Si$_{0.43}$Al$_{0.39}$Sr$_{0.18}$O$_{1.625}$ glass by r2SCAN with HSE06's shift (remark: a learned potential made the glass) → computed optical gap E$_{opt}$ from Tauc extrapolation 6.14 eV, n at 633 nm 1.577
aluminum zirconium strontium oxynitride glass (Zr/(Al+Zr+Sr) = 0.15, Sr/(Al+Zr+Sr) = 0.09, N/(N+O) = 0.06) by r2SCAN with HSE06's shift (remark: a learned potential made the glass) → computed optical gap E$_{opt}$ from Tauc extrapolation 5.06 eV, n at 633 nm 1.797
Hf$_{0.87}$Ti$_{0.13}$O$_{2}$ glass by r2SCAN with HSE06's shift (remark: a learned potential made the glass) → computed optical gap E$_{opt}$ from Tauc extrapolation 4.26 eV, n at 633 nm 2.143
Al$_{0.48}$Zr$_{0.3}$Hf$_{0.22}$O$_{1.76}$ glass by r2SCAN with HSE06's shift (remark: a learned potential made the glass) → computed optical gap E$_{opt}$ from Tauc extrapolation 5.39 eV, n at 633 nm 1.947
Si$_{0.81}$Ca$_{0.19}$O$_{1.81}$ glass by r2SCAN with HSE06's shift (remark: a learned potential made the glass) → computed optical gap E$_{opt}$ from Tauc extrapolation 7.02 eV, n at 633 nm 1.515
Ta$_{0.77}$Hf$_{0.23}$O$_{2.39}$ glass by r2SCAN with HSE06's shift (remark: a learned potential made the glass) → computed optical gap E$_{opt}$ from Tauc extrapolation 4.80 eV, n at 633 nm 2.097
amorphous Nb71Ba29 oxide by r2SCAN with HSE06's shift (remark: a learned potential made the glass) → computed optical gap E$_{opt}$ from Tauc extrapolation 4.50 eV, n at 633 nm 2.003
Ge$_{0.07}$Sb$_{0.27}$Te$_{0.66}$ glass by r2SCAN with HSE06's shift (remark: a learned potential made the glass; this method failed a lab check: Tauc gap, between like materials) → computed optical gap E$_{opt}$ from Tauc extrapolation 0.561 eV
Sc$_{0.44}$La$_{0.31}$Zr$_{0.19}$Al$_{0.06}$O$_{1.595}$ glass by r2SCAN with HSE06's shift (remark: a learned potential made the glass) → computed optical gap E$_{opt}$ from Tauc extrapolation 5.28 eV, n at 633 nm 2.077
hafnium zirconium oxynitride glass (Zr/(Hf+Zr) = 0.45, N/(N+O) = 0.15) by r2SCAN with HSE06's shift (remark: a learned potential made the glass) → computed optical gap E$_{opt}$ from Tauc extrapolation 3.89 eV, n at 633 nm 2.270
amorphous Ge14As11Sb5Se70 by r2SCAN with HSE06's shift (remark: a learned potential made the glass; this method failed a lab check: Tauc gap, between like materials) → computed optical gap E$_{opt}$ from Tauc extrapolation 1.64 eV
amorphous Si76B24 oxide by r2SCAN with HSE06's shift (remark: a learned potential made the glass) → computed optical gap E$_{opt}$ from Tauc extrapolation 8.23 eV, n at 633 nm 1.467
aluminum yttrium calcium oxynitride glass (Y/(Al+Y+Ca) = 0.24, Ca/(Al+Y+Ca) = 0.12, N/(N+O) = 0.17) by r2SCAN with HSE06's shift (remark: a learned potential made the glass) → computed optical gap E$_{opt}$ from Tauc extrapolation 4.62 eV, n at 633 nm 1.838
amorphous Hf54Ti46 oxide by r2SCAN with HSE06's shift (remark: a learned potential made the glass) → computed optical gap E$_{opt}$ from Tauc extrapolation 4.25 eV, n at 633 nm 2.229
Ta$_{0.6}$Zn$_{0.4}$O$_{1.9}$ glass by r2SCAN with HSE06's shift (remark: a learned potential made the glass) → computed optical gap E$_{opt}$ from Tauc extrapolation 4.73 eV, n at 633 nm 2.075
amorphous Sb40Ge27S33 by r2SCAN with HSE06's shift (remark: a learned potential made the glass; this method failed a lab check: Tauc gap, between like materials) → computed optical gap E$_{opt}$ from Tauc extrapolation 0.396 eV